DFT results

[transition-state theory on rev-vdW-DF2//r²SCAN+rVV10] methylated amorphous SiO2 with 2.8 × 10¹⁴ Si-CH3/cm² and 1.4 × 10¹⁴ OH/cm² (SiOCH model), H2 adsorbed on a full inhibitor layer of butyltrihydroxysilane (bound by Si(nBu)(OH)3 → SiC4H11O3* + H*; 2.8 per nm²), 1.45 nm² cell (remark: r2SCAN+rVV10 missed its lab check on layers' densities and losses; one patch of a glass that a learned potential made; the slab may have a lower form): molecular desorption activation energy from the local Arrhenius slope at 250 °C = 0.00 eV, log10 of the rate coefficient for molecular desorption in s⁻¹ at 150 °C = 12.3, log10 of the rate coefficient for molecular desorption in s⁻¹ at 250 °C = 12.4, log10 of the rate coefficient for molecular desorption in s⁻¹ at 350 °C = 12.4, log10 of the rate coefficient for molecular desorption in s⁻¹ at 450 °C = 12.3
[transition-state theory on rev-vdW-DF2//r²SCAN+rVV10] W(110) (clean surface), MoCl5 adsorbed on a full inhibitor layer of phenylphosphonic acid (bound by PhPO3H2 → PC6H6O3* + ½ H2; 2.0 per nm²), 1.48 nm² cell, gas at 10 Pa (remark: not checked against measurements; the adsorbed precursor is ionized, so this holds only at about one per cell; with estimated vibrations): log10(equilibrium coverage) of the molecularly adsorbed species at 400 °C, as a fraction of sites and with reactions neglected = 0.0
[transition-state theory on optB88-vdW//r²SCAN+rVV10] OH/H-terminated Si(100)-(2×1) (one of each per dimer, all OH on the same side of the dimer row), reaction Si-H* + Ru(tmm)(CO)3 → Si-Ru(CO)3(tmm·H)* (Ru(tmm)(CO)3 = tricarbonyl(trimethylenemethane)ruthenium) at a full inhibitor layer of (dimethylamino)trimethylsilane (bound by SiMe3(NMe2) + H* → SiC3H9* + C2H7N; 3.4 per nm²), less one molecule per cell,, 1.18 nm² cell, gas at 10 Pa (remark: not checked against measurements; its electronic state is in doubt; with estimated vibrations): base-10 logarithm of the unimolecular rate constant from the adsorbed state in s⁻¹ at 250 °C = -15.2
[transition-state theory on HSE06-D3(BJ)//r²SCAN+rVV10] a-HfO2 with an OH site density of 6.7 sites/nm², reaction O-H* + HfCl4 → O-HfCl3* + HCl at a full inhibitor layer of acetylacetone (enol) (bound by Hacac + OH* → C5H7O2* + H2O; 3.3 per nm²), 1.19 nm² cell, gas at 10 Pa (remark: not checked against measurements; from a constrained structure, not a true saddle; one patch of a glass that a learned potential made; the inhibitors move aside, over an unknown barrier; the top may be a constrained point on the way into the layer; with estimated vibrations): log10 of the site-normalised net rate (s⁻¹) at 150 °C, parallel reactions not considered = 0.9, log10 of the site-normalised net rate (s⁻¹) at 250 °C, parallel reactions not considered = 0.5, log10 of the site-normalised net rate (s⁻¹) at 350 °C, parallel reactions not considered = 0.2